First-principles data

- gas-phase dissociation S(OtBu)2⁺ → S(OtBu)⁺ (as loosely held pieces) + OtBu: ωB97M-V//ωB97X-D3(BJ) (remark: not checked against measurements) dissociation energy (T = 0 K) 3.20 eV
- gas-phase dissociation SnMe3(NiPr2)⁺ → SnMe3 + NiPr2⁺ (rearranged): ωB97M-V//ωB97X-D3(BJ) (remark: not checked against measurements) dissociation energy (T = 0 K) 0.51 eV
- gas-phase dissociation SbCl2(OtBu)⁺ → SbCl(OtBu) + Cl⁺: ωB97M-V//ωB97X-D3(BJ) (remark: not checked against measurements; the ion is at best metastable) dissociation energy (T = 0 K) 7.11 eV
- the gas-phase dissociation Pd(OH)(dmap)⁺ → Pd(OH) + dmap⁺ (rearranged), dmap: 1-dimethylamino-2-propoxo: ωB97M-V//ωB97X-D3(BJ) (remark: not checked against measurements; the ion is at best metastable) dissociation energy (T = 0 K) -0.37 eV